First-principles data

According to PBEsol, the (100) surface of B3N2P in I-4m2 (8.3 Å film) has a surface energy of 1.3 J m⁻². According to PBEsol, the (100) surface of LaPtGa2 in Cmcm (8.7 Å film) has a surface energy of 1.3 J m⁻². According to optB86b-vdW, a (10-11)-oriented Ag3Te surface in P63/mmc, no. 194 (10.6 Å thick layer) (remark: doubtful: it includes the strain energy of another functional's geometry) has a surface energy of 0.4 J m⁻². At the HISS level, a (0 1 0) slab of gallium monoxide (GaO) in Immm, no. 71 (9.9 Å thick layer) (remark: doubtful: it includes the strain energy of another functional's geometry) shows a surface energy of 0.6 J m⁻². At the HSE12s level, a (10-10)-oriented GaRhZr surface in P-62m, no. 189 (12.5 Å thick layer) (remark: doubtful: it includes the strain energy of another functional's geometry) shows a surface energy of 2.1 J m⁻². At the r²SCAN level, a (10-10) slab of hafnium nitride (HfN) in P63/mmc, no. 194 (5.4 Å thick layer) shows a surface energy of 2.1 J m⁻². According to TM, a (0 0 1)-oriented AlAg surface in Pmmn, no. 59 (14.2 Å thick layer) (remark: doubtful: it includes the strain energy of another functional's geometry) has a surface energy of 1.8 J m⁻². According to r²SCAN, the (110) surface of Ti2ZnAl in P4/mmm (3.9 Å film) has a surface energy of 1.8 J m⁻². According to r2SCAN+SOC, a (1 0 0)-oriented W2B3 surface in Imm2, no. 44 (4.5 Å thick layer) (remark: doubtful: it includes the strain energy of another functional's geometry) has a surface energy of 3.6 J m⁻². According to r²SCAN, the (11-20) surface of LaAlWO6 in P312 (5.1 Å film) has a surface energy of 1.0 J m⁻². At the LDA level, a (0001)-oriented SnPtMg2 surface in P63/mmc, no. 194 (16.9 Å thick layer) (remark: doubtful: it includes the strain energy of another functional's geometry) shows a surface energy of 1.0 J m⁻². At the BEEF-vdW level, the (110) surface of SrCa4S5 in C2/m (11.4 Å film) (remark: doubtful: it includes the strain energy of another functional's geometry) shows a surface energy of 1.1 J m⁻².